DFT results

formula	functional	remark	result
elementary step CHCHC* + * → CHC* + CH* on Ru(10-11)	RPBE//rev-vdW-DF2	-	activation barrier from the adsorbed reactant 0.58 eV
SiH3F* → SiH3* + F* on Mo(111)	RPBE//rev-vdW-DF2	it probably has a faster way to split; DFT didn't follow the whole path	activation barrier from the adsorbed reactant 0.16 eV; energy of the transition state relative to the gas-phase reactant -0.75 eV
on Rh(111), the step Rh(CH3NC(CH3)NCH2)(a) → Rh(a) + CH3NC(CH3)NCH2(a)	rev-vdW-DF2	this method missed its lab check	activation barrier from the adsorbed reactant 0.32 eV
dissociation of CH2CHCHCH* into CHCHCHCH* and H* on Si-terminated hexagonal MoSi2(10-11)	RPBE//rev-vdW-DF2	the barrier may be far too high, as the path may not begin at the reactant's lowest pose	activation barrier from the adsorbed reactant 0.91 eV